Simulation summary

Q: What does r²SCAN, against HSE06's band edges give for the point defect Hᵢ in SnInCuSe₄ (I-4)?
A: The donor ionisation energy (EC − ED) is 0.17 eV, the trap depth of the deepest defect level, relative to the nearest band edge is 0.17 eV, the acceptor energy level EA measured from the top of the valence band is 1.14 eV and the ΔE_form(H_i, q = +1) at the VBM is 0.61 eV.

Task: estimate the r²SCAN+rVV10, against HSE06's band edges result for the point defect P_Ge in β-GeS₂.
Answer: donor ionisation energy (EC − ED) 1.24 eV, acceptor energy level EA measured from the top of the valence band 2.57 eV and trap depth of the deepest defect level, relative to the nearest band edge 1.24 eV